Calculated properties

Cu2Cr3SbS8 (space group R-3m) by PBEsol => DOS near E_F (about ±0.4 eV) 0.384 states/eV per atom, electron spin polarization in an energy window around E_F 53.42 %, maximum local spin moment 2.550 Bohr magnetons